{"compound": "Ir3WO8", "space_group": "Immm", "method": "LDA", "electronic DOS in a window of about ±0.4 eV centered on the Fermi energy [states/eV per atom]": 0.445, "electron spin polarization in an energy window around EF [%]": 0.51, "max. atomic spin moment ms [μB]": 0.073}
{"compound": "Cr2BiTe6", "space_group": "P-31m", "system": "spins alternating (11-20) planes", "method": "LDA", "electronic DOS in a window of about ±0.4 eV centered on the Fermi energy [states/eV per atom]": 0.583, "max. atomic spin moment ms [μB]": 2.825}
{"compound": "RhPdIn2", "space_group": "P4/mmm", "system": "started as P4/mmm (form 1)", "method": "PBEsol", "electronic DOS in a window of about ±0.4 eV centered on the Fermi energy [states/eV per atom]": 0.435, "polycrystalline shear modulus in the Voigt-Reuss-Hill approximation [GPa]": 36.76, "E_Hill [GPa]": 102.3, "elastic stiffness coefficient c11 [GPa]": 182.9, "elastic stiffness coefficient c12 [GPa]": 139.6, "elastic stiffness coefficient c13 [GPa]": 149.8}
{"compound": "Li4CrFe3O8", "space_group": "P2/m", "system": "-0.8% biaxial strain in the (001) plane", "method": "PBEsol", "electronic DOS in a window of about ±0.4 eV centered on the Fermi energy [states/eV per atom]": 0.515, "electron spin polarization in an energy window around EF [%]": -59.19, "max. atomic spin moment ms [μB]": 2.560}
{"compound": "Y8C2BiPb3", "space_group": "Amm2", "system": "+1.6% biaxial strain in the (001) plane", "method": "r2SCAN+rVV10", "electronic DOS in a window of about ±0.4 eV centered on the Fermi energy [states/eV per atom]": 0.422}
{"compound": "Ta6NbWC4N4", "space_group": "Fmm2", "method": "PBEsol", "electronic DOS in a window of about ±0.4 eV centered on the Fermi energy [states/eV per atom]": 0.440}
{"compound": "IrCoSi4", "space_group": "R-3m", "method": "AM05", "electronic DOS in a window of about ±0.4 eV centered on the Fermi energy [states/eV per atom]": 0.342}
{"compound": "Pt9LiAg2", "space_group": "P-3m1", "system": "+1.6% biaxial strain in the (0001) plane", "method": "vdW-DF-C09", "electronic DOS in a window of about ±0.4 eV centered on the Fermi energy [states/eV per atom]": 0.828}
{"compound": "NpC6", "space_group": "P4/mmm", "method": "LDA", "remark": "not the ground state", "electronic DOS in a window of about ±0.4 eV centered on the Fermi energy [states/eV per atom]": 0.917, "max. atomic spin moment ms [μB]": 3.297}
{"compound": "Ca2Cu2BiSb", "space_group": "P-4m2", "method": "LDA", "electronic DOS in a window of about ±0.4 eV centered on the Fermi energy [states/eV per atom]": 0.063, "polycrystalline shear modulus in the Voigt-Reuss-Hill approximation [GPa]": 42.52, "E_Hill [GPa]": 105.8, "elastic stiffness coefficient c11 [GPa]": 123.5, "elastic stiffness coefficient c12 [GPa]": 46.27, "elastic stiffness coefficient c13 [GPa]": 36.91}
{"compound": "ordered ZrIn0.5Al0.25Ga0.25", "space_group": "Cmmm", "method": "r2SCAN", "electronic DOS in a window of about ±0.4 eV centered on the Fermi energy [states/eV per atom]": 0.605}
{"compound": "MnCr6Ga6", "space_group": "Immm", "method": "PBEsol+SOC", "electronic DOS in a window of about ±0.4 eV centered on the Fermi energy [states/eV per atom]": 0.757, "max. atomic spin moment ms [μB]": 3.524, "maximum absolute m_orb over all atomic sites [μB]": 0.019}